Within r²SCAN+D3(BJ), monoclinic Se₇Ta₂TeW₂ [Pm, No. 6] is found to have a lattice parameter along the a axis of 5.902 Å, a b of 3.405 Å, a c of 13.08 Å and a lattice parameter β (conventional cell) of 90.10 degrees.
A (101)-oriented surface of tetragonal Ga₂MoNb₂ [P4/mbm, No. 127] (6.2 Å film) was studied in DFT (PBEsol), where its E_vac − EF equals 4.03 eV.
Nitrogen substituting for oxygen (NO) (4-fold site) in monoclinic LiO₂ [P2₁/c, No. 14] (1 in 32) was studied in hybrid DFT (HSE06), where its computed widest band gap in the vicinity of the Fermi level equals 1.649 eV, its computed energy gap between occupied and unoccupied states equals 1.649 eV, its total spin magnetic moment of the cell equals 1 μB and its highest spin magnetic moment among all atomic sites equals 0.426 μB.
Within rVV10, a two-dimensional (2D) nanosheet of monoclinic NiPdTaTe₃ [P2₁/m, No. 11] (2 layers) is found to have an E_vac − EF of 4.69 eV.
monoclinic GeO₄Si₃Sr₁₂ [Pm, No. 6] was studied in MACE-MPA-0 (machine-learned potential), where its G_VRH equals 33.00 GPa, its modulus of elasticity (Hill average) equals 80.82 GPa, its maximum phonon frequency at Γ (simulation cell) equals 319.0 cm⁻¹, its formation energy referenced to the Pnma phases of Sr₃SiO and Sr₃GeO equals -1.490 meV/atom, its Poisson's ratio νH in the Hill approximation equals 0.225 and its longitudinal wave velocity of the polycrystalline aggregate equals 4.753 km s⁻¹.
A (110)-oriented surface of tetragonal Fe₄NiPt₃ [P4/mmm, No. 123] (7.5 Å film) was studied in DFT (PBEsol), where its average nearest-neighbour interatomic distance equals 2.525 Å, its separation of the film's two opposite outermost atomic planes equals 5.683 Å and its shortest interatomic distance d_min equals 2.355 Å.
Within hybrid DFT (HSE06), a (0001)-oriented surface of hexagonal Ge₂Mo [P6₂22, No. 180] (6.7 Å film) is found to have a computed electronic band gap of 0.00 eV. When bulk Ge2Mo (phase not stated) is measured, the band gap is 0 eV (metallic, no gap).
hexagonal FeNi₃ [P6₃/mmc, No. 194] was studied in DFT (PBEsol), where its computed electronic band gap equals 0.00 eV.
Within HISS, the (010) surface of AgCu2AuSn2 [Cmcm] (18.9 Å film) (remark: doubtful) is found to have an E_vac − EF of 4.60 eV.
A (010)-oriented surface of monoclinic Fr₂Te₃Zn₂ [C2/m, No. 12] (4.5 Å film) was studied in PET-MAD-S 1.6 (machine-learned potential) (remark: doubtful: the cells may differ in a second way, such as a distortion that only some of them made, so their differences needn't come from the stated change), where its specific surface energy equals 0.20 J/m².
Within DFT (PBEsol), zinc substituting for gallium (ZnGa) in orthorhombic AlGaPdRu [Pmmm, No. 47] (1 in 8) is found to have an energy of substitution of 0.09 eV.
Within PET-OMat-S+D3(BJ) (machine-learned potential), trigonal InSiTe₃ [P3̄1m, No. 162] is found to have a cell volume per atom of 30.6 Å³ per atom.
Within WC, a neutral tantalum antisite on the silicon site (TaSi) (site 1 of 2) in tetragonal O₈ScSi₂Ta [I4̄, No. 82] (24-atom cell, from the pure elements) (remark: doubtful: it includes the strain energy of another functional's geometry) is found to have a ΔEf of 1.35 eV.
A neutral missing oxygen atom (VO) (site 1 of 4) in monoclinic GeO₈Si₂Sn [P2, No. 3] (24-atom cell, from the pure elements) was studied in MACE-MPA-0 (machine-learned potential), where its ΔEf equals 4.67 eV.
A (110)-oriented surface of tetragonal IrTi₂V₂ [I4/mmm, No. 139] (8.6 Å film) was studied in DFT (PBEsol), where its computed electronic band gap equals 0.00 eV.
A (112̄0)-oriented surface of rhombohedral Ag₃Al [R3̄m, No. 166] (5.8 Å film) was studied in DFT (PBEsol), where its E_vac − EF equals 4.17 eV.
Within DFT (LDA), the (100) surface of BaIn2Te4 [I422] (16.9 Å film) (remark: doubtful: it includes the strain energy of another functional's geometry) is found to have a specific surface energy of 0.29 J/m².
Within DFT (r2SCAN), Ni substituting for Zn in Ag5ZnSb [P4/mmm] (1 in 4) is found to have an energy of substitution of 1.01 eV.
tetragonal Ba₂MnOS₅U [I4mm, No. 107] was studied in DFT (r2SCAN), where its highest spin magnetic moment among all atomic sites equals 4.276 μB.
Neutral fluorine at an interstitial site (Fᵢ) in monoclinic Bi₂Sb₂SeTe₅ [C2/m, No. 12] (30-atom cell, from the pure elements) was studied in rVV10, where its ΔEf equals -2.02 eV.
Within DFT (PBEsol), a (101)-oriented surface of tetragonal BNi₂Rh₄Ti₂ [I4/mmm, No. 139] (13.2 Å film) is found to have a specific surface energy of 2.49 J/m².
Fe substituting for Ir in UIr3B2 [P6/mmm] (1 in 18) was studied in DFT (PBEsol) (remark: doubtful), where its energy of substitution equals 0.00 eV.
Within rev-vdW-DF2, sulfur substituting for arsenic (SAs) (next to 1 Al and 3 Ga) in monoclinic Al₂AsGa₂Sb₃ [Pm, No. 6] (1 in 4) (remark: doubtful: it includes the strain energy of another functional's geometry) is found to have an energy of substitution of -0.11 eV.
Within MACE-MPA-0 (machine-learned potential), Pb2Ta15O32 [R-3] (remark: doubtful: the cell is unstable against strain in DFT) is found to have a C44 of 5.08 GPa and a Poisson's ratio νH in the Hill approximation of 0.404.
A (101̄0)-oriented surface of rhombohedral Al₄Ir₂LaPd [R3̄m, No. 166] (4.9 Å film) was studied in r²SCAN+SOC (remark: doubtful: it includes the strain energy of another functional's geometry), where its specific surface energy equals 1.47 J/m².
A (100)-oriented surface of tetragonal GeSmTi [I4/mmm, No. 139] (6.0 Å film) was studied in DFT (PBEsol), where its average nearest-neighbour interatomic distance equals 2.769 Å, its separation of the film's two opposite outermost atomic planes equals 4.255 Å and its shortest interatomic distance d_min equals 2.600 Å.
Within MACE-MPA-0 (machine-learned potential), Pb substituting for Si in MgCu2SiSe4 [Pmn21] (1 in 4) is found to have an energy of substitution of 1.04 eV.
Within DFT (r2SCAN), tetragonal Cu₃HfTi [P4/nmm, No. 129] is found to have a density of states N(E) averaged over approximately EF ± 0.2 eV of 0.470 states/eV per atom.
Within rVV10, a neutral missing tin atom (VSn) (next to 3 S and 3 Se) in trigonal SSe₃SnTi [P3m1, No. 156] (36-atom cell) is found to have a density of states N(E) averaged over approximately EF ± 0.4 eV of 0.293 states/eV per atom.
cubic Cu₂MgSc [Fm3̄m, No. 225] was studied in r²SCAN+D3(BJ), where its formation energy per atom equals -0.21 eV atom⁻¹.
Gallium substituting for nickel (GaNi) in rhombohedral Co₂FeNi [R3m, No. 160] (25% Ga) was studied in DFT (PBEsol), where its lattice parameter along the a axis equals 2.465 Å, its c equals 24.43 Å, its doped-site bond distance d_avg, averaged over the 12 nearest neighbours equals 2.496 Å and its change in average atomic volume equals 1.135 %.
Within DFT (PBEsol), a (100)-oriented surface of monoclinic Pd₂SSeTe₂ [P2₁, No. 4] (12.2 Å film) is found to have a specific surface energy of 0.43 J/m².